{"formula": "H_i near the SiO2/4H-SiC interface on the polar c-plane faces", "case": "1.1 Å into the amorphous SiO2 from interface 2, the C face, (000-1), of 4H-SiC against SiO2, bonded to 1 O at charge +1, bonded to 1 O at charge -1", "xc": "TASK", "remark": "one site in one model; shallow levels aren't counted; probably a metastable form; the H stays a proton, with its electrons on the stack's own atoms; its depth differs with its charge", "stable charge with the Fermi level at the VBM of 4H-SiC [e]": 1, "stable charge with the Fermi level at the CBM of 4H-SiC [e]": -1}